Calculated properties

Crystal; Space group; Theory; Calculated band gap [eV]
triclinic Ta3VSb12O32; P1; DFT-HSE06; 2.52
hexagonal Y2Mo3N6; P63/mcm; r²SCANh; 0.64
Ba2HfGeO6; Fm-3m; DFT-HSE06; 5.92
Be2AlSbTe2; Cc; r²SCAN+rVV10; 1.81